First-principles data

Calculations on ordered Ga0.5Al0.5VO4 (space group C2) with r²SCAN yield a net moment of 0.00 μB per atom.